Simulation summary

With HSE06 on r²SCAN+rVV10 geometries, we obtain for Y-doped layered hexagonal Al0.83Sc0.17N (12.5% of cation sites, layers held flat) (stress-free, one quasi-random Al34Sc8Y6N48 cell) (remark: this method missed its lab check) a calculated band gap (counting any defect levels) of 2.88 eV. With PBE0-D3(BJ)//ωB97X-D3(BJ), we obtain for the gas-phase dissociative ionization e⁻ + RhCp(CNMe) → Rh(CNMe) + Cp⁺ + 2 e⁻ (CNMe: methyl isocyanide) (remark: not checked against measurements; a ground state's spin is unsure) a thermochemical threshold energy at 0 K of 11.17 eV.